Computed values

* CdAt3 (C2), neutral vacant At site (site 3 of 4), 32-site supercell: r²SCAN net spin magnetisation per cell 1 μ_B, maximum spin magnetic moment on a single atom 0.152 μ_B
* YScInN3 (P2/m), neutral vacant Y site, 24-site supercell: r²SCAN net spin magnetisation per cell 3 μ_B, maximum spin magnetic moment on a single atom 0.538 μ_B